1. near-interfacial germanium vacancy in a SiO$_2$/Si$_{0.5}$Ge$_{0.5}$ heterostructure ((001) orientation, Si$_{0.5}$Ge$_{0.5}$ strained to match Si), 9.0 Å into the Si0.5Ge0.5 from interface 2, at a site bonded to 2 Ge + 2 Si: DFT-HSE06 (remark: one site in one model; one charge is only metastable; a nearby site is lower; a lower state of another sort isn't counted; this method missed its lab check) +1/0 trap level above the Si$_{0.5}$Ge$_{0.5}$ valence band edge -0.28 eV, (+1/0) charge transition level below the CBM of Si$_{0.5}$Ge$_{0.5}$ 1.02 eV, ε(+1/0) − E$_{VBM}$, a-SiO$_2$ 4.42 eV, E$_{CBM}$(a-SiO$_2$) − ε(+1/0) 3.05 eV